DFT results

compound  space group  functional  remark  ΔHf [eV atom⁻¹]
PbGe9Si2  P3m1  r2SCAN meta-GGA  -  0.1
Ni2W3  C2/m, no. 12  HSE06 hybrid DFT  -  0.1
Zn5MgS5Se  P3m1, no. 156  PBEsol+D3  doubtful: it includes the strain energy of another functional's geometry  -1.0
Cu5AuIn2  I4/mmm  DFT (PBEsol)  -  0.0
AlZn2Y4In  R-3m, no. 166  r2SCAN meta-GGA  -  -0.5
MgB2C2  Pnnm, no. 58  DFT (PBEsol)  -  -0.1
AlTlCu2SeS3  P1, no. 1  r2SCAN+SOC  -  -0.6
Ba2ZnO2Cl2  C2/m  DFT-LDA  -  -2.7
Hf2Sn2O  P-3m1  TPSS  -  -1.0
GaScCu2Se4  I-42m, no. 121  DFT (PBEsol)  -  -0.7
SnZnBa  P63/mmc, no. 194  HSE06 hybrid DFT  doubtful: it includes the strain energy of another functional's geometry  -0.6
Mg2SnSiN4  I-4  DFT (PBEsol)  -  -0.8